Q: What does PBEsol give for AgCd2AlS4 in I-42m (remark: doubtful)?
A: The relative permittivity ε_r (electronic contribution, averaged over directions) is 6.197 and the mean long-wavelength refractive index is 2.489.

Task: estimate the r²SCAN result for GaSeS in P1 (remark: doubtful).
Answer: relative permittivity ε_r (electronic contribution, averaged over directions) 6.452 and mean long-wavelength refractive index 2.540

Q: What does PBEsol give for HgZn5S4Te2 in R3 (remark: doubtful)?
A: The relative permittivity ε_r (electronic contribution, averaged over directions) is 8.025 and the mean long-wavelength refractive index is 2.833.

Q: What does PBEsol give for MgPbSSe in R3m (+2.4% uniaxial deformation along [0001], cell otherwise fixed) (remark: doubtful)?
A: The relative permittivity ε_r (electronic contribution, averaged over directions) is 10.04 and the mean long-wavelength refractive index is 3.169.

Task: estimate the r2SCAN+D3(BJ) result for C16H22S8 in P-1 (remark: doubtful).
Answer: relative permittivity ε_r (electronic contribution, averaged over directions) 3.660 and mean long-wavelength refractive index 1.913

Q: What does PBEsol give for RbBeAs in P6_3/mmc (remark: doubtful)?
A: The relative permittivity ε_r (electronic contribution, averaged over directions) is 7.314 and the mean long-wavelength refractive index is 2.704.

Q: What does AK13 give for Ga2TaSbO8 in Cmmm?
A: The relative permittivity ε_r (electronic contribution, averaged over directions) is 4.206 and the mean long-wavelength refractive index is 2.051.

Q: What does EV93 give for GaAlPAs in Pmm2 (at a pressure of 6 GPa)?
A: The relative permittivity ε_r (electronic contribution, averaged over directions) is 8.826 and the mean long-wavelength refractive index is 2.971.

Q: What does PBEsol give for BaCdAsF in P4/nmm (remark: doubtful)?
A: The relative permittivity ε_r (electronic contribution, averaged over directions) is 8.591 and the mean long-wavelength refractive index is 2.931.

Q: What does PBEsol give for CsAgCdSe2 in I-4m2 (remark: doubtful)?
A: The relative permittivity ε_r (electronic contribution, averaged over directions) is 6.993 and the mean long-wavelength refractive index is 2.644.

Task: estimate the LDA result for 4H-GeC in P63mc (-3% uniaxial strain along [0001]).
Answer: relative permittivity ε_r (electronic contribution, averaged over directions) 7.875, mean long-wavelength refractive index 2.806 and extraordinary minus ordinary refractive index -0.038

Task: estimate the PBEsol result for MgTiO3 in Cmcm.
Answer: relative permittivity ε_r (electronic contribution, averaged over directions) 5.756 and mean long-wavelength refractive index 2.399
In the lab, MgTiO3 (geikielite (hexagonal), R-3) shows a refractive index of 2.19 (mean index).

Task: estimate the PBEsol result for HfGeO4 in P-4m2 (remark: doubtful).
Answer: relative permittivity ε_r (electronic contribution, averaged over directions) 5.798 and mean long-wavelength refractive index 2.408

Q: What does SOGGA give for Ga2InB3N6 in P-62m (remark: doubtful)?
A: The relative permittivity ε_r (electronic contribution, averaged over directions) is 5.195 and the mean long-wavelength refractive index is 2.279.

Task: estimate the PBEsol result for CsKPb2As2 in P3m1 (remark: doubtful).
Answer: relative permittivity ε_r (electronic contribution, averaged over directions) 12.26 and mean long-wavelength refractive index 3.502

Q: What does HLE16 give for MgCd3Se3Te in P3m1?
A: The relative permittivity ε_r (electronic contribution, averaged over directions) is 4.921 and the mean long-wavelength refractive index is 2.218.

Q: What does PBEsol give for NaRb2Ag3BiSb in R3m (remark: doubtful)?
A: The relative permittivity ε_r (electronic contribution, averaged over directions) is 9.436 and the mean long-wavelength refractive index is 3.072.

Q: What does r²SCAN give for LiTlO in C2/m (remark: doubtful)?
A: The relative permittivity ε_r (electronic contribution, averaged over directions) is 6.477 and the mean long-wavelength refractive index is 2.545.

Q: What does PBEsol give for Pb2CdBeTe4 in P3m1 (remark: doubtful)?
A: The relative permittivity ε_r (electronic contribution, averaged over directions) is 11.02 and the mean long-wavelength refractive index is 3.320.

Q: What does LDA give for YAuO2 in P63/mmc?
A: The relative permittivity ε_r (electronic contribution, averaged over directions) is 5.698, the mean long-wavelength refractive index is 2.387 and the extraordinary minus ordinary refractive index is -0.130.

Task: estimate the GAM result for Cs3TaSe4 in I-42m.
Answer: relative permittivity ε_r (electronic contribution, averaged over directions) 3.192, mean long-wavelength refractive index 1.787 and extraordinary minus ordinary refractive index -0.007

Q: What does PBEsol give for Rb2GeClBr3 in Immm (remark: doubtful)?
A: The relative permittivity ε_r (electronic contribution, averaged over directions) is 6.438, the reflectivity at 589 nm is 18.20 %, the extinction coefficient at 589 nm is 0.314 and the mean long-wavelength refractive index is 2.537.

Task: estimate the PBEsol result for CaZn2O3 in P3m1 (at a pressure of 3 GPa) (remark: doubtful).
Answer: relative permittivity ε_r (electronic contribution, averaged over directions) 4.542 and mean long-wavelength refractive index 2.131

Q: What does EV93 give for CdH2F4 in Fddd?
A: The relative permittivity ε_r (electronic contribution, averaged over directions) is 2.190 and the mean long-wavelength refractive index is 1.480.

Q: What does r2SCAN+D3(BJ) give for Li3GaN2 in Ia-3 (-2% (110) biaxial strain)?
A: The relative permittivity ε_r (electronic contribution, averaged over directions) is 4.686 and the mean long-wavelength refractive index is 2.165.

Task: estimate the PBEsol result for Ba2ZrPdO6 in Fm-3m (remark: doubtful).
Answer: relative permittivity ε_r (electronic contribution, averaged over directions) 7.037 and mean long-wavelength refractive index 2.653

Task: estimate the GAM result for RbTlSc2Te4 in P-6m2 (remark: doubtful).
Answer: relative permittivity ε_r (electronic contribution, averaged over directions) 9.289 and mean long-wavelength refractive index 3.048

Task: estimate the LDA result for rhombohedral KNbO3.
Answer: relative permittivity ε_r (electronic contribution, averaged over directions) 5.536, mean long-wavelength refractive index 2.353 and extraordinary minus ordinary refractive index -0.087
In the lab, KNbO3 (Amm2) shows an electronic permittivity of 4.5 (single crystal, at 1060 nm, square of refractive index at 1.06 um) and a refractive index of 2.33 (at 633 nm). In the lab, KNbO3 (orthorhombic, Amm2) shows a size of the birefringence of 0.1789 (single crystal, at 532 nm).

Task: estimate the PBEsol result for CaCd3Se2Te2 in P3m1 (remark: doubtful).
Answer: relative permittivity ε_r (electronic contribution, averaged over directions) 7.282 and mean long-wavelength refractive index 2.699

Q: What does PBEsol give for Pb3In2O6 in I4/mmm (remark: doubtful)?
A: The relative permittivity ε_r (electronic contribution, averaged over directions) is 7.587 and the mean long-wavelength refractive index is 2.755.

Q: What does PBEsol give for Na2Nb2Se3Te in P3m1 (remark: doubtful)?
A: The relative permittivity ε_r (electronic contribution, averaged over directions) is 12.90 and the mean long-wavelength refractive index is 3.591.

Q: What does PBEsol give for LiHg2GaSe4 in I-4 (remark: doubtful)?
A: The relative permittivity ε_r (electronic contribution, averaged over directions) is 9.138 and the mean long-wavelength refractive index is 3.023.